DFT results

1. a-WO3, reaction W-O + HCl → W-Cl + H-O of one molecule with one W-O bond, at one 1.7 Å bond picked for a low transition state, with the attacked W bonded to 5 O, and the leaving O to 1 W, in the product: r2SCAN+rVV10 (remark: a learned potential made the glass; other bonds change too; its cells are open ones, with large voids; the attacked bond doesn't fully break) Bader charge of the attacked W 3.08 e, Bader charge of the leaving O -1.13 e, Bader charge of the molecule's Cl -0.57 e, Bader charge of the transferred H 0.68 e